First-principles data

* Sc3Sb2Te [No. 71], (010)-oriented surface, top layer Sc3Sb2Te, then Sc3Sb2Te: r²SCAN+rVV10 mean in-plane tensile surface stress 1.4 N/m
* Ba3Pt4Al4 [No. 63], (110)-oriented surface, top layer Ba, then Pt: r²SCAN mean in-plane tensile surface stress 0.9 N/m
* Y2Rh3Ge [R-3m], (01-12) surface, ending in half a plane of RhGe over Y: r²SCAN mean in-plane tensile surface stress 2.5 N/m
* YbPdBi [F-43m], (110) surface, ending in YbPdBi over YbPdBi: r²SCAN+rVV10 mean in-plane tensile surface stress 0.8 N/m
* bcc Ba, (211)-oriented surface, top layer Ba, then Ba: r²SCAN mean in-plane tensile surface stress 0.0 N/m
* Ti2C [No. 227], (110)-oriented surface, top layer half a plane of Ti2C, then Ti2C and Ti2C: r²SCAN mean in-plane tensile surface stress 1.2 N/m
* Y3CoSi3 [C2/m], (010) surface, ending in Y3CoSi3 over Y3CoSi3: r²SCAN mean in-plane tensile surface stress 1.4 N/m
* Li2CuO2 [No. 12], (20-1)-oriented surface, top layer Li, then O: r²SCAN mean in-plane tensile surface stress 0.6 N/m
* TiRu3O8 [No. 71], (110)-oriented surface, top layer half a plane of Ti, then O: r²SCAN mean in-plane tensile surface stress -0.6 N/m
* Ti4N3 [Cmmm], (110) surface, ending in half a plane of N over 2 Ti: r²SCAN mean in-plane tensile surface stress 1.3 N/m
* CaCu4P3 [P4/mmm], (102) surface, ending in Cu over P: r²SCAN mean in-plane tensile surface stress 0.8 N/m
* Zn2GeAs3 [No. 9], (010)-oriented surface, top layer half a plane of Zn2As2, then ZnGeAs2: r²SCAN mean in-plane tensile surface stress 0.1 N/m
* Y4As2TeSe [No. 10], (111)-oriented surface, top layer Y4As2TeSe, then Y4As2TeSe: r²SCAN+rVV10 mean in-plane tensile surface stress 1.4 N/m
* HfMnSb2 [No. 164], (0001)-oriented surface, top layer half a plane of Mn, then Sb: r²SCAN mean in-plane tensile surface stress -0.1 N/m
* Ti [Fmmm], (111) surface, ending in Ti over Ti: r²SCAN mean in-plane tensile surface stress 0.6 N/m
* SrSe2O5 [No. 2], (001)-oriented surface, top layer O, then Se: r²SCAN mean in-plane tensile surface stress 0.0 N/m
* CaYAgZn [No. 99], (100)-oriented surface, top layer half a plane of AgZn, then CaY: r²SCAN mean in-plane tensile surface stress 0.4 N/m
* Hg5Te4S [No. 160], (11-20)-oriented surface, top layer Hg5Te4S, then Hg5Te4S: r²SCAN+rVV10 mean in-plane tensile surface stress 0.4 N/m
* Sc2PdCu [No. 123], (100)-oriented surface, top layer half a plane of Sc, then PdCu: r²SCAN mean in-plane tensile surface stress 0.3 N/m
* CuHgSCl [No. 51], (011)-oriented surface, top layer Cl, then HgS2: r²SCAN+rVV10 mean in-plane tensile surface stress -0.1 N/m
* C17H9Cl2NO3Pb [No. 2], (100)-oriented surface, top layer Cl, then H: r²SCAN+rVV10 mean in-plane tensile surface stress -0.1 N/m
* Ti4NbBi4 [No. 87], (100)-oriented surface, top layer Bi, then Ti: r²SCAN mean in-plane tensile surface stress 0.6 N/m
* Ru7IrO16 [No. 71], (011)-oriented surface, top layer half a plane of RuO2, then O, Ru, O, RuO2, O, Ru, O and IrO2: r²SCAN mean in-plane tensile surface stress 0.4 N/m
* NdP5 [P21/m], (010) surface, ending in half a plane of NdP over P: r²SCAN (remark: 4f levels left out) mean in-plane tensile surface stress 0.9 N/m